Computed values

Within MACE-MPA-0+D3(BJ) (machine-learned potential), TiSnS4 (space group Imma, orthorhombic) is found to have an E_form of -0.9 eV/atom.

Ga3As2Sb (space group Imm2) was studied in PBE (remark: doubtful: it includes the strain energy of another functional's geometry), where its E_form equals -0.3 eV/atom.

Within revPBE, BaAl2Si2 (space group Pnma, orthorhombic) (remark: doubtful: it includes the strain energy of another functional's geometry) is found to have an E_form of -0.4 eV/atom.

CoPt2NiSi2 (space group R3m, rhombohedral) was studied in PBE, where its E_form equals -0.5 eV/atom.